First-principles data

Calculations on Pb substituting for Na (site 1 of 2) in Na2AcYSe4 in P2/m (1 in 8) with PET-MAD-S 1.6 (machine-learned potential) yield a ΔE_sub of 2.1 eV.

Calculations on a substitutional Li impurity at the Ag site (Li_{Ag}) (site 2 of 5) in Ag5 Pd4 Sn3 in P3m1, #156 (1 in every 20 substituted) with DFT-PBEsol yield a ΔE_sub of -0.7 eV.

Calculations on ZrAuGa2 in P4/mmm with rev-vdW-DF2 yield an electronic density of states near the Fermi level (within about 0.4 eV) of 0.385 states/eV per atom.

Calculations on Hf1 Ni1 Si2 in P4/nmm, #129 with PET-OMat-S (machine-learned potential) yield a G_Hill of 86.61 GPa, an isotropic Young's modulus in the Voigt–Reuss–Hill (VRH) scheme of 215.6 GPa, a C11 of 236.1 GPa, a C12 of 93.39 GPa, a C13 of 97.86 GPa and a C33 of 217.0 GPa.

Calculations on a neutral C monovacancy (V_{C}) in C1 Ge3 Sn2 in Cm, #8 (30-atom simulation cell) with DFT-PBEsol yield an electronic density of states near the Fermi level (within about 0.4 eV) of 0.271 states/eV per atom.

Calculations on a substitutional Rh impurity at the Zn site (Rh_{Zn}) in hexagonal zinc sulfide (1 in every 18 substituted) with DFT-HSE06 yield a calculated largest energy gap near the Fermi level of 2.097 eV, a calculated E_LUMO − E_HOMO of 2.097 eV, a net spin magnetic moment per cell of 3 μB and a largest atomic spin magnetic moment of 1.874 μB. Experimentally, undoped ZnS (2H, P63mc) has a band gap of 3.91 eV (2 K, gap at Gamma).

Calculations on Cd2 Mg1 O6 Sn3 in P1, #1 with HSE06+D3(BJ) yield a calculated largest energy gap near the Fermi level of 2.593 eV and a calculated E_LUMO − E_HOMO of 2.593 eV.

Calculations on Hg1 S3 Zn2 in P1, #1 with rVV10 yield a G_Hill of 22.53 GPa, an isotropic Young's modulus in the Voigt–Reuss–Hill (VRH) scheme of 58.57 GPa, a highest Γ-point phonon frequency of the simulation cell of 333.7 cm-1, a polycrystalline Poisson's ratio ν (Hill average) of 0.300, a longitudinal sound velocity vl (polycrystalline) of 3.701 km s⁻¹ and a S-wave velocity of the polycrystalline material of 1.978 km s⁻¹.